Simulation summary

Formula & Symmetry & System & Theory & Remark & Result \\
\hline
orthorhombic Ga₂Zn₃Ge₃N₈ & Cmm2 & - & SG4 & - & density of states N(E) averaged over approximately EF ± 0.4 eV 0.042 states/eV per atom \\
Ti3FeAl3Si2 & P-62m & V substituting for Ti, 11.1% V & MS0 & - & density of states N(E) averaged over approximately EF ± 0.4 eV 0.682 states/eV per atom \\
Nb3Zn & Pm-3n & neutral Zn vacancy, 32-atom cell & r²SCAN+SOC & - & density of states N(E) averaged over approximately EF ± 0.4 eV 1.191 states/eV per atom \\
cubic GaAgScLa & F4̄3m & - & vdW-DF2 & - & density of states N(E) averaged over approximately EF ± 0.4 eV 1.001 states/eV per atom \\
trigonal InRhLa & P31m & - & hybrid DFT (HSE06) & - & density of states N(E) averaged over approximately EF ± 0.4 eV 0.604 states/eV per atom \\
orthorhombic Pd₆CrMg & Pmmm & - & DFT (r2SCAN) & - & density of states N(E) averaged over approximately EF ± 0.4 eV 0.911 states/eV per atom; maximum local spin moment 3.480 Bohr magnetons \\
monoclinic WOBr₂I₂ & C2/m & S_Br, 16.7% S & optB86b-vdW & - & density of states N(E) averaged over approximately EF ± 0.4 eV 0.457 states/eV per atom \\
tetragonal SnPt₆Nb & P4/mmm & neutral V_Pt (next to 4 Nb and 8 Pt), 32-atom cell & DFT (PBEsol) & - & density of states N(E) averaged over approximately EF ± 0.4 eV 0.573 states/eV per atom \\
Ni2GaO4 & I41/amd & Cu substituting for Ni, 1 in 8 & AM05 & doubtful & density of states N(E) averaged over approximately EF ± 0.4 eV 0.558 states/eV per atom; spin polarization near the Fermi level 61.80 %; total spin moment ms of the cell 9.016 Bohr magnetons; maximum local spin moment 1.149 Bohr magnetons \\
TiRuSi & Pnma & - & DFT (PBEsol) & doubtful: the average over energy may be far from the value at the Fermi level itself, and can even change the other way & density of states N(E) averaged over approximately EF ± 0.4 eV 0.597 states/eV per atom \\
NbS & P3m1 & - & WC & - & density of states N(E) averaged over approximately EF ± 0.4 eV 0.577 states/eV per atom \\
MgGd3O & R-3m & Zn substituting for Mg, 1 in 6 & DFT (PBEsol) & - & density of states N(E) averaged over approximately EF ± 0.4 eV 1.182 states/eV per atom; spin polarization near the Fermi level -0.53 %; total spin moment ms of the cell 0.116 Bohr magnetons; maximum local spin moment 6.969 Bohr magnetons \\
Ta3NbRu12 & Im-3m & - & DFT (r2SCAN) & - & density of states N(E) averaged over approximately EF ± 0.4 eV 1.056 states/eV per atom; mixing energy relative to NbRu₃ and TaRu₃ in the Pm3̄m structure -0.488 meV per atom \\
hexagonal W₃TaS₂Se₆ & P6̄m2 & neutral S_Se (site 2 of 3), 48-atom cell & DFT (r2SCAN) & - & density of states N(E) averaged over approximately EF ± 0.4 eV 0.171 states/eV per atom \\
tetragonal Ir₂CaGe₂ & I4/mmm & - & mBEEF & - & density of states N(E) averaged over approximately EF ± 0.4 eV 0.281 states/eV per atom \\
Sr2Au3Ga & Pmm2 & neutral Au-on-Ga antisite, 24-atom cell & rev-vdW-DF2 & - & density of states N(E) averaged over approximately EF ± 0.4 eV 0.490 states/eV per atom \\